formula  space group  method  result
tetragonal CdHgMgSe₃  P-4m2  GLLB-SC  calculated minimum direct energy gap 1.375 eV
KCdSbI5Br  P1  HISS  effective mass of electrons 0.88 mₑ
orthorhombic CoSi  Pnma  SCAN  D(E) averaged from about 0.2 eV below to about 0.2 eV above EF 0.495 states/eV per atom
Ca4Ga2Al  R-3m  HSE  softest optical mode frequency at q = 0 (negative if unstable) 88.48 cm-1
tetragonal NbNi₆Sn  P4/mmm  HSE  cell volume per atom 12.2 Å^3/atom
VGa  Cmmm  LAK  E_f -0.26 eV per atom
trigonal CGe₄Pb  P3m1  DFT-LDA  cell volume per atom 19.5 Å^3/atom
CdMg3S3Se  R3m  GGA-PBEsol  calculated Eg 2.13 eV